First-principles data

[DD-PBE0 on HSE06 geometries] 4H-carborundum, point defect Ir_Si, 4H polytype, charge -2, spin 3/2, on the hexagonal site of Si, about C3v symmetry, nucleus: C with 4 Si at 1.87 to 1.90 Å, 4.8 Å from the atom with the most spin, mean of 3 alike: isotropic ¹³C hyperfine coupling a = 4.08 MHz, axial ¹³C hyperfine coupling b (A∥ = a + 2b) = 0.38 MHz, net spin on the atom (in its Voronoi cell) = 0.011 electrons
[DD-PBE0 on HSE06 geometries] cubic diamond (carbon), point defect Ni_C, charge -1, spin 3/2, about Td symmetry, nucleus: C with 4 C at 1.50 to 1.55 Å, 2.56 Å from the atom with the most spin, mean of 12 alike: isotropic ¹³C hyperfine coupling a = -1.21 MHz, axial ¹³C hyperfine coupling b (A∥ = a + 2b) = 0.86 MHz, net spin on the atom (in its Voronoi cell) = 0.011 electrons
[r2SCAN on HSE06 geometries] h-boron nitride (P63/mmc, #194), Mg_B-C_B associate, at the measured lattice, charge -1, spin 1/2, about C1 symmetry, nucleus: C with 3 N at 1.33 to 1.43 Å, part of the defect and with the most spin (remark: this charge is never the stable one; in a test radical the isotropic part was over 25% off the all-electron value): isotropic ¹³C hyperfine coupling a = 124 MHz, axial ¹³C hyperfine coupling b (A∥ = a + 2b) = 58.2 MHz
[HSE06 hybrid DFT] alpha-aluminum(III) oxide, Ga_Al-C_O associate, charge +3, spin 1/2, about C1 symmetry, nucleus: C with 2 O at 1.40 to 1.42 Å, 1 Ga at 2.12 Å and 1 Al at 2.16 Å, part of the defect and with the most spin: isotropic ¹³C hyperfine coupling a = 95.2 MHz, axial ¹³C hyperfine coupling b (A∥ = a + 2b) = 69.1 MHz, net spin on the atom (in its Voronoi cell) = 0.586 electrons, net s spin on the atom (in its PAW sphere) = 0.025 electrons, net p spin on the atom (in its PAW sphere) = 0.347 electrons